{"formula": "tetragonal SnYLa2N", "sg": "P4/mmm, #123", "xc": "HSE06", "density of states within about 0.2 eV of the Fermi level [states/eV per atom]": 0.592}
{"formula": "CdHgS2", "sg": "R3m", "case": "at 4.5 GPa", "xc": "r2SCAN+D3(BJ)-ATM", "volume [Å³ per atom]": 23.9}
{"formula": "Li5PSe", "sg": "P4/mmm", "xc": "PBEsol+D3(BJ)", "remark": "doubtful", "hole mass (harmonic mean over directions) [m_e]": 0.454}
{"formula": "tetragonal ZnAgNaSiTe4", "sg": "I-4, #82", "xc": "HSE06", "calculated band gap [eV]": 2.12}